| compound | system | theory | remark | Hf interstitial(cy) migration barrier along [-101] [eV] | Hf interstitial(cy) migration barrier along [1-21] [eV] |
|---|---|---|---|---|---|
| Hf diffusion along the coincidence interface of Cu(111) with N-terminated TiN(111) | matched at 4:3 surface cells, rotated by 30°, TiN strained by -2.4% and -2.4% | GGA-PBEsol | the same calculation in r2SCAN missed its lab check; an idealized interface; may depend on the cell's width | 2.38 | 2.38 |